Simulation summary

Within r²SCAN, the (100) surface of ScV3O9 (C2/c) is found to have a surface energy σ of 0.78 J/m^2.
monoclinic Gd₂NiPtO₆(101̄) (#14) was studied in r²SCAN, where its surface energy σ equals 1.71 J/m^2.
rhombohedral HgTaTe₂(0001) (#166) was studied in r2SCAN+rVV10, where its surface energy σ equals 0.23 J/m^2.
Within r²SCAN, tetragonal Ga₂GeSe(102) (#122) is found to have a surface energy σ of 0.68 J/m^2.